| compound | case | theory | remark | ΔE‡ (from the adsorbed state) [eV] | relative energy of the transition state (zero = separated reactants) [eV] | Ea,rev (from adsorbed products) [eV] |
|---|---|---|---|---|---|---|
| hydroxylated monoclinic HfO2(-111), with 2.3 terminal OH and 2.3 bridging OH per nm² | reaction O-Hf(NEtMe)3* + H2O → O-Hf(NEtMe)2(OH)* + HNEtMe (co-reactant's ligand exchange; following O-H* + Hf(NEtMe)4 → O-Hf(NEtMe)3* + HNEtMe; the grafted Hf is bonded to two O of the surface), 1.31 nm² cell | r²SCAN+rVV10 | this method missed its lab check on barriers; a higher saddle may lie on the way; the barrier may be largely the molecule's release from another site | 1.23 | -0.11 | 0.71 |